According to r2SCAN+rVV10, CdZrI6 (space group P-31m, no. 162) has an avg. Bader vol. (Cd) of 18.2 Å³, an avg. Bader vol. (Zr) of 14.2 Å³ and an avg. Bader vol. (I) of 46.9 Å³.

At the DFT-r2SCAN level, Y8Rh5C12 (space group C2/m, no. 12) shows an avg. Bader vol. (Y) of 14.0 Å³, an avg. Bader vol. (Rh) of 20.9 Å³ and an avg. Bader vol. (C) of 12.4 Å³.

At the DFT-r2SCAN level, K2HgNp3O12 (space group C2/m, no. 12) shows an avg. Bader vol. (K) of 22.5 Å³, an avg. Bader vol. (Hg) of 20.7 Å³, an avg. Bader vol. (Np) of 13.6 Å³ and an avg. Bader vol. (O) of 16.5 Å³.

According to DFT-r2SCAN, CaAu5Al (space group I-4m2, no. 119) has an avg. Bader vol. (Ca) of 13.1 Å³, an avg. Bader vol. (Au) of 22.1 Å³ and an avg. Bader vol. (Al) of 8.5 Å³.

At the r2SCAN+rVV10 level, Cm(H2PO2)3·H2O (space group P-1) shows an average Bader volume of Cm of 16.3 Å³, an avg. Bader vol. (H) of 8.1 Å³, an avg. Bader vol. (P) of 4.7 Å³ and an avg. Bader vol. (O) of 16.1 Å³.

According to r2SCAN+rVV10, NaLaCdTe3 (space group Cmcm) has an avg. Bader vol. (Na) of 11.5 Å³, an avg. Bader vol. (La) of 23.4 Å³, an avg. Bader vol. (Cd) of 22.6 Å³ and an avg. Bader vol. (Te) of 48.0 Å³.

At the r2SCAN+rVV10 level, K4Ac3US8 (space group R-3m, no. 166) shows an avg. Bader vol. (K) of 21.6 Å³, an avg. Bader vol. (Ac) of 25.0 Å³, an avg. Bader vol. (U) of 22.4 Å³ and an avg. Bader vol. (S) of 36.6 Å³.

According to r2SCAN+rVV10, C21H18O7 (space group P1, no. 1) has an avg. Bader vol. (C) of 9.3 Å³, an avg. Bader vol. (H) of 5.9 Å³ and an avg. Bader vol. (O) of 15.2 Å³.

According to DFT-r2SCAN, KPaGeO5 (space group C2/c, no. 15) has an avg. Bader vol. (K) of 19.4 Å³, an avg. Bader vol. (Pa) of 15.9 Å³, an avg. Bader vol. (Ge) of 8.3 Å³ and an avg. Bader vol. (O) of 17.3 Å³.

At the r2SCAN+U level, Rb4LiPu3O12 (space group I4/m, no. 87) shows an avg. Bader vol. (Rb) of 22.6 Å³, an avg. Bader vol. (Li) of 4.3 Å³, an avg. Bader vol. (Pu) of 13.5 Å³ and an avg. Bader vol. (O) of 15.2 Å³.

At the DFT-r2SCAN level, Y2Co2In3 (space group C2/m, no. 12) shows an avg. Bader vol. (Y) of 17.1 Å³, an avg. Bader vol. (Co) of 19.4 Å³ and an avg. Bader vol. (In) of 25.0 Å³.

According to DFT-r2SCAN, TmCo4B4 (space group P42/nmc) has an avg. Bader vol. (Tm) of 12.4 Å³, an avg. Bader vol. (Co) of 10.1 Å³ and an avg. Bader vol. (B) of 8.0 Å³.

At the r2SCAN+rVV10 level, Ba6Ge2Br3Cl (space group C2/m, no. 12) shows an avg. Bader vol. (Ba) of 31.6 Å³, an avg. Bader vol. (Ge) of 50.7 Å³, an avg. Bader vol. (Br) of 43.5 Å³ and an avg. Bader vol. (Cl) of 35.4 Å³.

According to r2SCAN+rVV10, C10H10ClN3O2S (space group Cc) has an avg. Bader vol. (C) of 10.5 Å³, an avg. Bader vol. (H) of 5.7 Å³, an avg. Bader vol. (O) of 18.2 Å³, an avg. Bader vol. (N) of 13.4 Å³, an avg. Bader vol. (S) of 5.2 Å³ and an avg. Bader vol. (Cl) of 29.4 Å³.

According to DFT-r2SCAN, Ca2Ni16Ga (space group R3m) has an avg. Bader vol. (Ca) of 12.1 Å³, an avg. Bader vol. (Ni) of 12.5 Å³ and an avg. Bader vol. (Ga) of 12.0 Å³.

According to r2SCAN+U+rVV10, CrF3·3H2O (space group R3m, no. 160) has an avg. Bader vol. (Cr) of 7.5 Å³, an avg. Bader vol. (O) of 16.0 Å³, an avg. Bader vol. (H) of 1.4 Å³ and an avg. Bader vol. (F) of 14.9 Å³.